Calculated properties

Compound	Case	Theory	Result
gaseous Pt(MeCp)HMe2⁺	doublet, rearranged, cation of: hydridodimethyl(methylcyclopentadienyl)platinum	ωB97X-D3(BJ)	Hirshfeld charge of the platinum atom 0.49 e; Hirshfeld spin on Pt 0.41
gaseous PtMe3(NH2)	name: amidotrimethylplatinum	ωB97X-D3(BJ)	Hirshfeld charge of the platinum atom 0.50 e; least positive Hirshfeld group charge among the methyl ligands -0.12 e; most positive methyl ligand charge (Hirshfeld) 0.00 e; Hirshfeld partial charge on the amido ligand -0.25 e